First-principles data

Calculations on a free-standing (-111) slab of monoclinic (P21/c) ZrO2 with 5 cation layers (NH groups replacing surface oxygen one for one, 4 per 44 Å² on each face) with one-shot HSE06 on r²SCAN+rVV10 orbitals and geometries (remark: not checked against measurements; sensitive to the arrangement of H) yield an ionization energy shift with respect to the bare film (referenced to the bulk band edge, average of both faces) of -2.12 eV.
With one-shot HSE06 on r²SCAN+rVV10 orbitals and geometries, we obtain for a free-standing (011) slab of polar orthorhombic (Pca21) HfO2 with 8 cation layers (polar axis ∥ c, surface O-to-Cl exchange (2 Cl per O) at a coverage of 1 exchanged O per 37 Å² on each face) (remark: not checked against measurements; the bare film is only metastable; it may have no barrier to the lower form; only metastable) an ionization energy shift with respect to the bare film (referenced to the bulk band edge, average of both faces) of 2.39 eV.